Computed values

Task: estimate the LAK on r2SCAN geometries result for a Ga atom (with a share of the trapped electrons; neighbours O at 1.87, 1.90 and 1.91 Å; nearest metal Ga at 2.41 Å; 2.29 Å from the defect) at interstitial H (charge -1; as a hydroxyl; nearest metals Ga at 2.3 Å, Zn at 2.5 Å, Ga at 2.7 Å, Zn at 2.8 Å and Ga at 2.9 Å) in amorphous Ga-Zn-O with Ga:Zn = 2:1 (remark: such values missed their lab check; a learned potential made the glass; metals trap two of the electrons).
Answer: ⁷¹Ga quadrupolar coupling constant C_Q -26.9 MHz and electric-field-gradient (EFG) asymmetry η 0.33

Q: What does DFT (r2SCAN) give for a Ga atom (with a share of the trapped electrons; neighbours O at 1.86, 1.88 and 1.91 Å; nearest metal Ga at 2.38 Å; 1.92 Å from the defect) at an O vacancy holding one H (charge -1; as H on metal; the missing O was bonded to 3 Ga; nearest metals Ga at 1.4 Å, Ga at 1.9 Å, Ga at 2.0 Å, Ga at 3.2 Å and Ga at 3.5 Å) in amorphous In-Ga-O with In:Ga = 1:5 (remark: such values missed their lab check; a learned potential made the glass; metals trap two of the electrons, and in HSE06 such forms are almost never as stable as charge +1)?
A: The ⁷¹Ga quadrupolar coupling constant C_Q is -29.4 MHz and the electric-field-gradient (EFG) asymmetry η is 0.50.

Task: estimate the HSE06 on r2SCAN geometries result for a Ga atom (bonded to 4 O; 2.82 Å from the defect) at an O vacancy holding one H (charge +1; as H on metal; the missing O was bonded to 3 Ga; nearest metals Ga at 1.9 Å, Ga at 2.4 Å, Ga at 2.8 Å, Zn at 2.9 Å and Zn at 3.4 Å) in amorphous Ga-Zn oxide (Ga:Zn = 1:1) (remark: such values missed their lab check; a learned potential made the glass).
Answer: ⁷¹Ga quadrupolar coupling constant C_Q -20.8 MHz

Q: What does LAK on r2SCAN geometries give for a Ga atom (bonded to 4 O; 3.93 Å from the defect) at interstitial H (charge -1; as a hydroxyl; nearest metals Zn at 2.5 Å, Ga at 2.5 Å, Ga at 2.6 Å, Zn at 2.9 Å and Ga at 3.1 Å) in amorphous In-Ga-Zn oxide (In:Ga:Zn = 1:2:1) (remark: such values missed their lab check; a learned potential made the glass; it may ionize in a larger cell; metals trap two of the electrons, and in HSE06 such forms are almost never as stable as charge +1; includes a lasting rearrangement of the glass)?
A: The ⁷¹Ga quadrupolar coupling constant C_Q is 18.4 MHz.

Task: estimate the DFT (r2SCAN) result for a Ga atom (bonded to 4 O; 3.14 Å from the defect) at an O vacancy (charge 0; the missing O was bonded to 3 Ga; nearest metals Ga at 1.5 Å, Ga at 1.7 Å, Ga at 2.4 Å, Ga at 3.1 Å and Ga at 3.4 Å) in amorphous Ga-Zn oxide (Ga:Zn = 5:1) (remark: such values missed their lab check; a learned potential made the glass).
Answer: ⁷¹Ga quadrupolar coupling constant C_Q 17.3 MHz and electric-field-gradient (EFG) asymmetry η 0.60

Task: estimate the LAK on r2SCAN geometries result for a Ga atom (bonded to 3 O; to 4 O without the defect; 3.12 Å from the defect) at interstitial H (charge -1; as a hydroxyl; nearest metals In at 2.7 Å, In at 2.7 Å, In at 2.7 Å, In at 2.8 Å and Ga at 3.1 Å) in In-Ga-Zn oxide (amorphous, 3:1:1 metal atomic ratio) (remark: such values missed their lab check; a learned potential made the glass; metals trap two of the electrons, and in HSE06 such forms are almost never as stable as charge +1; includes a lasting rearrangement of the glass).
Answer: ⁷¹Ga quadrupolar coupling constant C_Q 21.9 MHz

Task: estimate the DFT (r2SCAN) result for a Ga atom (bonded to 5 O; 3.73 Å from the defect) at interstitial H (charge +1; as a hydroxyl; nearest metals Ga at 2.3 Å, Ga at 2.6 Å, Ga at 2.7 Å, Ga at 2.7 Å and Ga at 2.9 Å) in amorphous Ga2O3 (remark: such values missed their lab check; a learned potential made the glass).
Answer: ⁷¹Ga quadrupolar coupling constant C_Q -11.5 MHz and electric-field-gradient (EFG) asymmetry η 0.57

Q: What does DFT (r2SCAN) give for a Ga atom (bonded to 6 O at 1.94 to 2.08 Å) in amorphous In-Ga-O with In:Ga = 1:2 (quenched sample no. 3, free of defects) (remark: such values missed their lab check; a learned potential made the glass)?
A: The ⁷¹Ga quadrupolar coupling constant C_Q is 8.7 MHz and the electric-field-gradient (EFG) asymmetry η is 0.17.

Q: What does DFT (r2SCAN) give for a Ga atom (bonded to 4 O; 3.93 Å from the defect) at an O vacancy (charge +2; the missing O was bonded to 4 In; nearest metals In at 2.2 Å, In at 2.4 Å, In at 2.5 Å, In at 2.7 Å and In at 3.6 Å) in In-Ga-Zn oxide (amorphous, 4:1:1 metal atomic ratio) (remark: such values missed their lab check; a learned potential made the glass; the sign means little, as η is near 1)?
A: The ⁷¹Ga quadrupolar coupling constant C_Q is -8.3 MHz and the electric-field-gradient (EFG) asymmetry η is 0.91.

Task: estimate the LAK on r2SCAN geometries result for a Ga atom (bonded to 5 O; 3.34 Å from the defect) at an O vacancy with one H 2.1 Å away (charge -1; as H on metal; the missing O was bonded to 1 In and 2 Ga; the metals nearest to the vacant site are Ga at 1.4 Å, In at 1.7 Å, Ga at 2.5 Å, Ga at 3.4 Å and Ga at 3.4 Å) in amorphous In-Ga-O with In:Ga = 1:1 (remark: such values missed their lab check; a learned potential made the glass; the structure isn't a minimum in HSE06; metals trap two of the electrons, and in HSE06 such forms are almost never as stable as charge +1).
Answer: ⁷¹Ga quadrupolar coupling constant C_Q -7.6 MHz

Q: What does LAK on r2SCAN geometries give for a Ga atom (bonded to 4 O; 3.20 Å from the defect) (the lower in coupling of 2 such) at an O vacancy holding one H (charge +1; as H on metal; the missing O was bonded to 3 Ga; nearest metals Ga at 1.8 Å, Ga at 1.8 Å, Ga at 3.3 Å, Ga at 3.4 Å and Ga at 3.4 Å) in In-Ga-Zn oxide (amorphous, 1:3:2 metal atomic ratio) (remark: such values missed their lab check; a learned potential made the glass)?
A: The ⁷¹Ga quadrupolar coupling constant C_Q is -18.9 MHz.

Q: What does HSE06 on r2SCAN geometries give for a Ga atom (bonded to 4 O; 3.82 Å from the defect) at interstitial H (charge -1; as H on metal; nearest metals Zn at 1.6 Å, Zn at 1.8 Å, Zn at 2.6 Å, Ga at 2.9 Å and Ga at 3.4 Å) in In-Ga-Zn oxide (amorphous, 1:3:6 metal atomic ratio) (remark: such values missed their lab check; a learned potential made the glass; usually not the lowest form at this charge; includes a lasting rearrangement of the glass)?
A: The ⁷¹Ga quadrupolar coupling constant C_Q is -22.3 MHz.

Q: What does DFT (r2SCAN) give for a Ga atom (bonded to 4 O; 3.96 Å from the defect) at an O vacancy with one H 3.0 Å away (charge -1; as H on metal; the missing O was bonded to 1 In and 2 Zn; the metals nearest to the vacant site are In at 1.5 Å, Zn at 1.7 Å, Zn at 2.6 Å, Ga at 3.1 Å and Zn at 3.1 Å) in amorphous In-Ga-Zn oxide (In:Ga:Zn = 1:1:4) (remark: such values missed their lab check; a learned potential made the glass; metals trap two of the electrons, and in HSE06 such forms are almost never as stable as charge +1)?
A: The ⁷¹Ga quadrupolar coupling constant C_Q is 21.0 MHz and the electric-field-gradient (EFG) asymmetry η is 0.75.

Task: estimate the HSE06 on r2SCAN geometries result for a Ga atom (bonded to 4 O; 3.79 Å from the defect) at an O vacancy (charge 0; the missing O was bonded to 3 Ga; nearest metals Ga at 1.4 Å, Ga at 1.7 Å, Ga at 2.4 Å, Zn at 3.4 Å and Zn at 3.7 Å) in amorphous Ga-Zn-O with Ga:Zn = 1:2 (remark: such values missed their lab check; a learned potential made the glass; includes a lasting rearrangement of the glass).
Answer: ⁷¹Ga quadrupolar coupling constant C_Q 26.2 MHz

Task: estimate the HSE06 on r2SCAN geometries result for a Ga atom (bonded to 4 O; 3.46 Å from the defect) at interstitial H (charge -1; as H on metal; nearest metals In at 1.8 Å, In at 2.3 Å, Ga at 2.5 Å, In at 3.2 Å and Ga at 3.5 Å) in amorphous In-Ga-O with In:Ga = 2:1 (remark: such values missed their lab check; a learned potential made the glass; usually not the lowest form at this charge).
Answer: ⁷¹Ga quadrupolar coupling constant C_Q -18.1 MHz

Task: estimate the HSE06 on r2SCAN geometries result for a Ga atom (neighbours O at 1.81, 1.82 and 1.93 Å; H at 1.60 Å; nearest metal Ga at 3.05 Å; 1.6 Å from the defect) at an O vacancy holding one H (charge +1; as H on metal; the missing O was bonded to 1 In, 1 Ga and 1 Zn; nearest metals Ga at 1.7 Å, In at 2.3 Å, Zn at 2.4 Å, In at 3.3 Å and Zn at 3.3 Å) in In-Ga-Zn oxide (amorphous, 2:1:2 metal atomic ratio) (remark: such values missed their lab check; a learned potential made the glass).
Answer: ⁷¹Ga quadrupolar coupling constant C_Q 24.5 MHz and electric-field-gradient (EFG) asymmetry η 0.48

Task: estimate the LAK on r2SCAN geometries result for a Ga atom (bonded to 4 O; 3.54 Å from the defect) at an O vacancy holding one H (charge +1; as H on metal; the missing O was bonded to 1 In and 3 Ga; nearest metals Ga at 1.9 Å, Ga at 2.1 Å, Ga at 2.5 Å, In at 2.5 Å and Ga at 3.2 Å) in amorphous In-Ga-Zn oxide (In:Ga:Zn = 1:4:1) (remark: such values missed their lab check; a learned potential made the glass).
Answer: ⁷¹Ga quadrupolar coupling constant C_Q 13.7 MHz

Q: What does DFT (r2SCAN) give for a Ga atom (bonded to 5 O; 3.68 Å from the defect) at an O vacancy holding one H (charge -1; as H on metal; the missing O was bonded to 2 In, 1 Ga and 1 Zn; nearest metals In at 2.1 Å, Zn at 2.1 Å, Ga at 2.3 Å, In at 2.9 Å and Ga at 3.4 Å) in In-Ga-Zn oxide (amorphous, 2:3:1 metal atomic ratio) (remark: such values missed their lab check; a learned potential made the glass; it may ionize in a larger cell; metals trap two of the electrons, and in HSE06 such forms are almost never as stable as charge +1)?
A: The ⁷¹Ga quadrupolar coupling constant C_Q is -21.0 MHz and the electric-field-gradient (EFG) asymmetry η is 0.77.

Task: estimate the HSE06 on r2SCAN geometries result for a Ga atom (bonded to 4 O; 3.97 Å from the defect) at an O vacancy (charge +2; the missing O was bonded to 4 In; nearest metals In at 2.3 Å, In at 2.5 Å, In at 2.6 Å, Zn at 3.2 Å and In at 3.4 Å) in In-Ga-Zn oxide (amorphous, 4:2:3 metal atomic ratio) (remark: such values missed their lab check; a learned potential made the glass).
Answer: ⁷¹Ga quadrupolar coupling constant C_Q -16.9 MHz

Q: What does DFT (r2SCAN) give for a Ga atom (with a share of the trapped electrons; neighbours O at 1.85, 1.89 and 2.02 Å; nearest metal In at 2.63 Å; 1.53 Å from the defect) at an O vacancy (charge 0; the missing O was bonded to 1 In and 2 Ga; nearest metals Ga at 1.5 Å, In at 1.9 Å, Ga at 2.2 Å, Ga at 3.4 Å and Ga at 3.5 Å) in In-Ga-Zn oxide (amorphous, 3:2:1 metal atomic ratio) (remark: such values missed their lab check; a learned potential made the glass; the sign means little, as η is near 1)?
A: The ⁷¹Ga quadrupolar coupling constant C_Q is 21.6 MHz and the electric-field-gradient (EFG) asymmetry η is 0.96.

Task: estimate the LAK on r2SCAN geometries result for a Ga atom (bonded to 4 O; 3.31 Å from the defect) at interstitial H (charge -1; as H on metal; nearest metals Zn at 1.6 Å, Zn at 1.8 Å, Zn at 3.1 Å, Zn at 3.2 Å and Ga at 3.3 Å) in amorphous Ga-Zn oxide (Ga:Zn = 1:5) (remark: such values missed their lab check; a learned potential made the glass; usually not the lowest form at this charge; the sign means little, as η is near 1).
Answer: ⁷¹Ga quadrupolar coupling constant C_Q 18.8 MHz

Q: What does HSE06 on r2SCAN geometries give for a Ga atom (bonded to 4 O; 3.15 Å from the defect) at interstitial H (charge -1; as H on metal; nearest metals Zn at 1.6 Å, Zn at 1.9 Å, Ga at 2.5 Å, Zn at 2.6 Å and Ga at 3.0 Å) in In-Ga-Zn oxide (amorphous, 1:1:2 metal atomic ratio) (remark: such values missed their lab check; a learned potential made the glass; usually not the lowest form at this charge)?
A: The ⁷¹Ga quadrupolar coupling constant C_Q is -7.5 MHz.

Task: estimate the LAK on r2SCAN geometries result for a Ga atom (bonded to 4 O; 3.14 Å from the defect) at an O vacancy with one H 2.2 Å away (charge -1; as H on metal; the missing O was bonded to 2 In and 1 Ga; the metals nearest to the vacant site are In at 1.4 Å, In at 1.9 Å, Ga at 2.9 Å, Zn at 3.0 Å and Ga at 3.1 Å) in underdense amorphous InGaZnO4 of density 5.53 g/cm³ (remark: such values missed their lab check; a learned potential made the glass; it may ionize in a larger cell; metals trap two of the electrons, and in HSE06 such forms are almost never as stable as charge +1).
Answer: ⁷¹Ga quadrupolar coupling constant C_Q -19.0 MHz

Q: What does LAK on r2SCAN geometries give for a Ga atom (bonded to 5 O; to 4 O without the defect; 3.27 Å from the defect) at an O vacancy (charge +2; the missing O was bonded to 4 Zn; nearest metals Zn at 2.0 Å, Zn at 2.1 Å, Zn at 2.1 Å, Zn at 2.3 Å and Ga at 3.3 Å) in amorphous In-Ga-Zn oxide (In:Ga:Zn = 5:1:6) (remark: such values missed their lab check; a learned potential made the glass)?
A: The ⁷¹Ga quadrupolar coupling constant C_Q is -15.7 MHz.

Q: What does HSE06 on r2SCAN geometries give for a Ga atom (bonded to 4 O at 1.82 to 1.90 Å) in In-Ga-Zn oxide (amorphous, 2:1:3 metal atomic ratio) (quenched sample no. 4, free of defects) (remark: such values missed their lab check; a learned potential made the glass; the sign means little, as η is near 1)?
A: The ⁷¹Ga quadrupolar coupling constant C_Q is 14.7 MHz.